According to DFT (PBE), X1-Lu₂SiO₅ (-0.75% biaxial strain in the (001) plane) has a hole eff. mass (directional harmonic avg.) of 2.109 mₑ, an elastic strain energy of 1.515 meV atom⁻¹ and a mean biaxial stress (tension positive) of -2.419 GPa.
At the DFT (PBEsol) level, ordered W₀.₅Mo₀.₅O₂ [P-6m2] (-2% biaxial strain in the (0001) plane) shows a calculated bandgap energy of 0.91 eV.
According to DFT (PBEsol), Pt₂In₃ [P-3m1] has a density of electronic states g(E) within roughly 0.2 eV on either side of the Fermi level of 0.226 states/eV per atom, an isotropically averaged Drude plasma energy of 5.230 eV, an ωp (basal plane) of 5.711 eV, a bare c-axis plasma frequency ωp,c of 4.100 eV, a product of resistivity and electron mean free path, averaged over directions of 18.37 10⁻¹⁶ Ω m² and a resistivity–mean free path product in the basal plane of 15.67 10⁻¹⁶ Ω m².
According to MACE-MPA-0 (machine-learned potential), MgHg4S5 [I-4m2] has a cell volume per atom of 26.3 Å³ per atom.
According to DFT (r2SCAN), SnGeSi₄ [Cm] (+2.4% uniaxial strain along [100]) has an elastic strain energy of 6.838 meV atom⁻¹ and a tension-positive uniaxial stress of 3.743 GPa.
According to PBE+D3(BJ), MgN₂ [I4/mmm] has a density of electronic states g(E) within roughly 0.2 eV on either side of the Fermi level of 0.510 states/eV per atom and an avg. Fermi velocity vF of 4.242 10⁵ m/s.
According to DFT (PBEsol), Zn₃Sb₂ [Pn-3m] (at 4 GPa) has a density of electronic states g(E) within roughly 0.2 eV on either side of the Fermi level of 0.194 states/eV per atom.
According to PBE+U, Ba₃CaMn₄O₁₂ [R32] has a largest on-site spin moment of 3.480 μ_B.